DFT results

rhombohedral Ag2AuSr in R3m, No. 160 was studied in r²SCAN, where its states at the Fermi level equals 0.31 per eV per atom. tetragonal HfPdPt6 in P4/mmm, No. 123 was studied in r²SCAN, where its absorption of a small sphere in water (400 to 700 nm) equals 11 μm²/μm³ and its absorption of a small sphere in water (700 to 1350 nm) equals 4.6 μm²/μm³. Within r²SCAN, Ni2SbAs in Pbcm is found to have an interband ε2 (3 eV) of 8.6 and an interband ε2 (5 eV) of 8.5. tetragonal FeNiP2Y in I-4m2, No. 119 was studied in r²SCAN, where its electrons per atom (filled shells, P 3p) equals 3.7 and its band centre from the Fermi level (filled shells, P 3p) equals -5.23 eV. rhombohedral PdRh2Ru in R-3m, No. 166 was studied in r²SCAN, where its interband ε2 (3 eV) equals 17 and its interband ε2 (5 eV) equals 4.0. Within r²SCAN, tetragonal IrMgSrZn2 in P4/mmm, No. 123 is found to have a mean interband ε2 from 800 to 2500 nm of 3.1. monoclinic Hf2Sc in C2/c, No. 15 was studied in r²SCAN, where its mean Bader charge (Sc) equals 1.21 e and its mean Bader charge (Hf) equals -0.60 e. Within r²SCAN+rVV10, triclinic C15H12Cl2N2 in P-1, No. 2 is found to have an electron mass (at 10° from [11−1]) of 1.7 m_e, an electron mass (at 7° from [011]) of 2.5 m_e and an electron mass (at 17° from the normal to the bc plane) of 6.2 m_e.